First-principles data

Crystal; Space group; Case; Functional; Remark; Result
rock-salt InN; Fm-3m; at 1 GPa; vdW-DF3-opt2; -; "density of states within about 0.2 eV of the Fermi level 0.069 states/eV per atom; shear modulus (Hill average) 101.1 GPa; Young's modulus (Hill average) 252.9 GPa; elastic constant C11 274.7 GPa; elastic constant C12 116.3 GPa; elastic constant C44 119.0 GPa"
yttrium zirconium tantalum oxide YZrTaO₆; #163; -; DFT-PBEsol; doubtful; hole mass (harmonic mean over directions) 1.959 m_e
Sn₂ZrSeTe₅; #156; -; DFT (LDA); -; theoretical band gap 0.00 eV
Gd₂B₃C₂; #65; +1.5% uniaxial strain along [001], other dimensions held; DFT-PBEsol; -; net magnetic moment 2.03 μB per atom